DFT results

| Crystal | Symmetry | System | Functional | Remark | Result |
|---|---|---|---|---|---|
| hydrogen-terminated 4H-SiC(000-1) with one C-H bond per top-layer C atom | - | etch step (*Si)3CH + NF2(g) → (*Si)3C• + NHF2(g) (NF2• taking H), cell area 0.98 nm² | HSE06-D3(BJ)//r2SCAN+rVV10 with a ωB97M-V cluster correction | not checked against measurements; on the hexagonally stacked one of this polytype's two terraces; the product is barely a minimum | ΔE (separated reactants → adsorbed products) 0.74 eV; desorption energy of the gas-phase product 0.37 eV |
| rhodium aluminide | No. 221 | randomly placed Ni atoms on Rh sites, concentration 24% on the rhodium sublattice, 11.8 per 100 sites overall | PBEsol | - | density ρ 7.70 g cm⁻³; volumetric strain with respect to the ideal crystal with an equal number of sites (error bar of at least 0.5 percentage points) -1.8 % |
| a regular Si-Si bond with added H near the interface of SiO2 on Si0.75Ge0.25(001) strained to Si | - | 1.6 Å into the Si0.75Ge0.25 from interface 1 | HISS | one site in one model; its depth differs with its charge; the same calculation in HSE06 missed its lab check | ε(+1/-1) − E_VBM, Si0.75Ge0.25 0.82 eV |
| Si(110), with one H on each top Si atom | - | surface Si atom (bonded to H and 2 Si, and to O of the adsorbate; 0.2 Å above the adsorbate-free surface's top heavy atom; one of 2 alike) beside reacted N2O (split into N2 (with no bond to the surface) and O (on Si)), coverage 0.80 per nm² | r2SCAN on r2SCAN+rVV10 geometries | other products may be lower | Bader atomic charge q(Si) in the electronic ground state 1.47 e; Si Bader charge (core-hole state, incl. hole charge) 0.46 e |
| bare wurtzite ZnO(10-10) | - | ordered monolayer of the sulfonic acid C6H6O3S (R-SO3H → RSO3* + H*, R = phenyl, H* on a surface anion), 2.98 molecules per nm², 1 per cell | r2SCAN+rVV10 on rev-vdW-DF2 geometries | this kind of calculation missed its lab check; such changes were mostly too negative | WF shift vs. uncoated substrate (flat-band vacuum-level step) -0.68 eV |
| substitutional N replacing O at the monoclinic HfO2 (100) twin boundary | - | most stable site, charge -1, one solute atom per 1.10 nm² | r²SCAN | no finite-size charge correction | minimum N-Hf distance from the solute 2.12 Å; minimum N-O distance from the solute 2.57 Å; net atomic charge of the N solute (Bader) -1.76 e; Voronoi cell volume of the N solute 12.1 Å³ |
| cyclo[CH2CH2CH2CHCH] adsorbed on Al-terminated D023-ZrAl3(110) | - | - | rev-vdW-DF2 | this method missed its lab check | adsorption energy E_ads (negative = bound) -0.98 eV; E_f (vs. CH4(g), H2(g)) 3.83 eV |
| α-cristobalite SiO2(101) with 2.4 OSiMe3 and 2.4 OH per nm² | - | band of the antisymmetric deformation of CH3 bonded to Si (4 modes per cell) at the reacting site before the step O-H* + SiMe3(NMe2) → O-SiMe3* + HNMe2, 1.6 nm² cell | rev-vdW-DF2 | not checked against measurements; one of several forms of this termination | absolute IR intensity A per cell (E-field perpendicular to the surface) 2.9 km/mol |
| α-aluminum oxide | No. 167 | Co substituting for Al (Co_Al), charge -1, spin 3/2, about C3 symmetry, nucleus: Al with 6 O at 1.83 to 2.02 Å, 2.78 Å from the atom with the most spin, mean of 3 alike | HSE06 | the isotropic part lacks core polarization | isotropic ²⁷Al HFCC -0.23 MHz; axial part b of the aluminum-27 hyperfine interaction (A∥ = A_iso + 2b) 0.87 MHz |
| Cr solute at the Σ9(114)[1-10] STGB in bcc Mo | - | Γ = 1/0.84 atoms/nm² | RPBE | only its sign in r2SCAN was checked against measurements | Rice-Wang change in work of separation per solute atom, solute at its most stable site on either fracture surface (negative if embrittling) 0.40 eV |
| cyclo[CH(SiH)CHCHCHCH](ads) → cyclo[CH(Si)CHCHCHCH](ads) + H(ads) on Si-terminated HfSi(210) (axis convention b < c < a) | - | - | harmonic transition-state theory on optB88-vdW//rev-vdW-DF2 | the same calculation in rev-vdW-DF2 missed its lab check on barriers | log₁₀ of the forward rate constant k_f (s⁻¹) at 200 °C 6.4; log₁₀ of the forward rate constant k_f (s⁻¹) at 300 °C 7.6; log₁₀ of the forward rate constant k_f (s⁻¹) at 400 °C 8.5; log10 of the reverse rate coefficient in s⁻¹ per surface site at 300 °C, for unit coverages of the reacting species 11.1 |
| gallium phosphide | No. 216 | interstitial Cu at the coherent twin boundary on (111), rotational twin, q = +1, referenced to its lowest-energy bulk site on the polar fault's low-energy side | PBEsol on rescaled r2SCAN geometries (VASP) | not checked against measurements; uncertain by about 0.005 eV from the potential step across the fault | relative energy of the site coordinated by 4 P, 2.8 Å from the fault centre towards the anion-terminated face -0.019 eV |
| Ru2Al3 | I4/mmm | free-standing 1.21 nm diameter [110] nanowire, 37 atoms per repeat, as Al22Ru15 | PBEsol on rescaled r2SCAN geometries | functionals differ widely on its moments | highest atom-resolved magnetic moment 0.37 μB; minimum atomic magnetic moment m_min (negative when opposite to the largest moment) -0.01 μB; sum of local magnetic moments per 37-atom cell 0.70 μB |
| cubic indium(III) oxide | - | pair made of Ti substituting for In and a native O interstitial (Ti_In–O_i), charge -1, C1 symmetry, local vibrational mode: the 3rd highest of 4 | HSE06 at r2SCAN's lattice | its lab check passed, but had no case like this | ω_harm 687 cm^-1 |
| a Ge vacancy near the interface of SiO2 on Si0.5Ge0.5(001) strained to Si | - | 6.2 Å into the Si0.5Ge0.5 from interface 2, at a site bonded to 2 Ge + 2 Si, Fermi level at the VBM of Si0.5Ge0.5, against Ge | HSE06 | one site in one model; a nearby site is lower; a lower state of another sort isn't counted; not checked against measurements | E_f (q = -3) 5.19 eV |
| polar orthorhombic (Pca21) ZrO2 with Al on 6.25% of the cation sites and compensating vacancies on 1.56% of the O sites, with the dopants filling adjacent cation planes in turn, normal to the polar phase's b axis | - | stress-free, Zr30Al2O63 cell, uniform polarization reversal through the tetragonal structure | r2SCAN+rVV10 | - | average relative displacement of anions and cations on polarization reversal 0.401 Å; anion effective charge Z_eff averaged over its displacement -1.98 e |